DFT results

formula	case	method	remark	result
bare W(110) substrate	ordered monolayer of the phosphonic acid C10H6F17O3P (R-PO(OH)2 → RPO3H* + ½ H2, R = 1H,1H,2H,2H-perfluorodecyl), grafting density 2.83 molecules/nm², 1 per simulation cell	rev-vdW-DF2	not checked against measurements	energy of reaction per attached molecule starting from the unfunctionalised substrate and the gas (negative if downhill) -3.02 eV; area-normalized reaction energy with respect to the uncoated substrate and the vapor (negative values favorable) -8.6 eV/nm²; work function of the bare surface 5.08 eV
bare Cu(111)	ordered monolayer of the phosphonic acid C12H11O3P (R-PO(OH)2 → RPO3H* + ½ H2, R = biphenyl-4-yl), 3.64 molecules per nm², 1 per cell	r2SCAN+rVV10 on rev-vdW-DF2 geometries	not checked against measurements	energy of reaction per attached molecule starting from the unfunctionalised substrate and the gas (negative if downhill) -2.27 eV; work function of the bare surface 4.95 eV
bare TiN(100) surface	ordered monolayer of the thiol C11H24OS (R-SH → RS* + ½ H2, R = 11-hydroxyundecyl), grafting density 3.2 molecules/nm², 2 per simulation cell	rev-vdW-DF2	not checked against measurements	energy of reaction per attached molecule starting from the unfunctionalised substrate and the gas (negative if downhill) -2.10 eV; area-normalized reaction energy with respect to the uncoated substrate and the vapor (negative values favorable) -6.7 eV/nm²; work function of the bare surface 3.18 eV
bare (101) surface of anatase TiO<sub>2</sub>	ordered monolayer of the carboxylic acid C9H18O2 (R-COOH → RCOO* + H*, R = octyl, H* on a surface anion), grafting density 5.17 molecules/nm², 2 per simulation cell	optB88-vdW on rev-vdW-DF2 geometries	not checked against measurements	energy of reaction per attached molecule starting from the unfunctionalised substrate and the gas (negative if downhill) -2.17 eV
WO<sub>3</sub>(001) (monoclinic, clean surface)	ordered monolayer of the phosphonic acid C12H27O3P (R-PO(OH)2 → RPO3H* + H*, R = dodecyl, H* on a surface anion), grafting density 3.69 molecules/nm², 2 per simulation cell	optB88-vdW on rev-vdW-DF2 geometries	not checked against measurements; protons moved, so the layer isn't quite the equation's product	energy of reaction per attached molecule starting from the unfunctionalised substrate and the gas (negative if downhill) -3.34 eV
bare Ru(0001)	ordered monolayer of the amine C4H11N (R-NH2 → RNH2*, R = butyl), 5.29 molecules per nm², 1 per cell	r2SCAN+rVV10 on rev-vdW-DF2 geometries	not checked against measurements	energy of reaction per attached molecule starting from the unfunctionalised substrate and the gas (negative if downhill) -1.35 eV; work function of the bare surface 5.16 eV
bare Mo(110) substrate	ordered monolayer of the phosphonic acid C18H39O3P (R-PO(OH)2 → RPO3* + H2, R = octadecyl), grafting density 4.77 molecules/nm², 1 per simulation cell	optB88-vdW on rev-vdW-DF2 geometries	not checked against measurements	energy of reaction per attached molecule starting from the unfunctionalised substrate and the gas (negative if downhill) -5.39 eV
ZrO<sub>2</sub>(-111) (monoclinic, clean surface)	ordered monolayer of the carboxylic acid C9H18O2 (R-COOH → RCOO* + H*, R = octyl, H* on a surface anion), grafting density 2.25 molecules/nm², 1 per simulation cell	rev-vdW-DF2	not checked against measurements	energy of reaction per attached molecule starting from the unfunctionalised substrate and the gas (negative if downhill) -2.96 eV; area-normalized reaction energy with respect to the uncoated substrate and the vapor (negative values favorable) -6.7 eV/nm²
bare α-Al2O3(0001)	ordered monolayer of the thiol C6H5F9S (R-SH → RS* + H*, R = 1H,1H,2H,2H-perfluorohexyl, H* on a surface anion), 3.41 molecules per nm², 2 per cell	BEEF-vdW on rev-vdW-DF2 geometries	not checked against measurements	energy of reaction per attached molecule starting from the unfunctionalised substrate and the gas (negative if downhill) -1.69 eV
bare Ir(111) substrate	ordered monolayer of the phosphonic acid C8H19O3P (R-PO(OH)2 → RPO3H* + ½ H2, R = octyl), grafting density 4.49 molecules/nm², 2 per simulation cell	BEEF-vdW on rev-vdW-DF2 geometries	not checked against measurements; a thicker slab probably binds a little more strongly	energy of reaction per attached molecule starting from the unfunctionalised substrate and the gas (negative if downhill) -1.27 eV
4H-SiC(0001), with one OH on each top Si atom	ordered monolayer of the aminosilane C22H49NSi (O-H* + R-SiMe2(NMe2) → O-SiMe2R* + HNMe2, R = octadecyl), grafting density 2.04 molecules/nm², 1 per simulation cell	rev-vdW-DF2	not checked against measurements; on the hexagonally stacked one of this polytype's two terraces	energy of reaction per attached molecule starting from the unfunctionalised substrate and the gas (negative if downhill) -1.55 eV; area-normalized reaction energy with respect to the uncoated substrate and the vapor (negative values favorable) -3.2 eV/nm²
bare Au(111) substrate	ordered monolayer of the thiol C4H10S (R-SH → RS* + ½ H2, R = butyl), grafting density 5.49 molecules/nm², 2 per simulation cell	r2SCAN+rVV10 on rev-vdW-DF2 geometries	not checked against measurements; without the metal adatoms that real thiolates bind; without the herringbone reconstruction	energy of reaction per attached molecule starting from the unfunctionalised substrate and the gas (negative if downhill) -0.73 eV
β-Si<sub>3</sub>N<sub>4</sub>(0001) with surface densities of 6.0 nm⁻² for OH and 6.0 nm⁻² for NH	ordered monolayer of the silanetriol C11H26O3Si (O-H* + R-Si(OH)3 → O-Si(OH)2R* + H2O, R = undecyl), grafting density 2 molecules/nm², 1 per simulation cell	r2SCAN+rVV10 on rev-vdW-DF2 geometries	not checked against measurements; the silanes aren't cross-linked	energy of reaction per attached molecule starting from the unfunctionalised substrate and the gas (negative if downhill) -1.47 eV
bare Ta(110)	ordered monolayer of the thiol C4H10S (R-SH → RS* + ½ H2, R = butyl), 5.21 molecules per nm², 2 per cell	optB88-vdW on rev-vdW-DF2 geometries	not checked against measurements	energy of reaction per attached molecule starting from the unfunctionalised substrate and the gas (negative if downhill) -2.89 eV
bare monoclinic HfO2(001)	ordered monolayer of the amine C4H11N (R-NH2 → RNH2*, R = butyl), 3.79 molecules per nm², 1 per cell	optB88-vdW on rev-vdW-DF2 geometries	not checked against measurements	energy of reaction per attached molecule starting from the unfunctionalised substrate and the gas (negative if downhill) -2.02 eV
bare rutile SnO2(110)	ordered monolayer of the thiol C4H10S (R-SH → RS* + H*, R = butyl, H* on a surface anion), grafting density 3.11 molecules/nm², 2 per simulation cell	optB88-vdW on rev-vdW-DF2 geometries	not checked against measurements; sensitive to the slab's thickness	energy of reaction per attached molecule starting from the unfunctionalised substrate and the gas (negative if downhill) -2.24 eV
bare Co(0001)	ordered monolayer of the alkyne C10H18 (R-C≡CH → RCC* + ½ H2, R = octyl), 4.76 molecules per nm², 1 per cell	optB88-vdW on rev-vdW-DF2 geometries	not checked against measurements	energy of reaction per attached molecule starting from the unfunctionalised substrate and the gas (negative if downhill) -2.74 eV
bare Cu<sub>2</sub>O(111) surface	ordered monolayer of the carboxylic acid C9H18O2 (R-COOH → RCOO* + H*, R = octyl, H* on a surface anion), grafting density 4.84 molecules/nm², 3 per simulation cell	BEEF-vdW on rev-vdW-DF2 geometries	not checked against measurements; a non-stoichiometric surface may be more stable; not every molecule is bonded to the surface; protons moved, so the layer isn't quite the equation's product; includes a rearrangement of the surface	energy of reaction per attached molecule starting from the unfunctionalised substrate and the gas (negative if downhill) -1.49 eV
(111)-oriented silicon passivated with one hydrogen atom on each topmost atom	ordered monolayer of the alkyne C12H5F17 (Si-H* + R-C≡CH → Si-CH=CHR*, R = 1H,1H,2H,2H-perfluorodecyl), grafting density 2.23 molecules/nm², 2 per simulation cell	rev-vdW-DF2	not checked against measurements	energy of reaction per attached molecule starting from the unfunctionalised substrate and the gas (negative if downhill) -2.64 eV; area-normalized reaction energy with respect to the uncoated substrate and the vapor (negative values favorable) -5.9 eV/nm²
α-cristobalite SiO<sub>2</sub>(101) surface with 4.9 single silanol groups per nm²	ordered monolayer of the silanetriol C12H12O3Si (O-H* + R-Si(OH)3 → O-Si(OH)2R* + H2O, R = biphenyl-4-yl), grafting density 4.9 molecules/nm², 2 per simulation cell	optB88-vdW on rev-vdW-DF2 geometries	not checked against measurements; the silanes aren't cross-linked; includes a rearrangement of the surface	energy of reaction per attached molecule starting from the unfunctionalised substrate and the gas (negative if downhill) -1.46 eV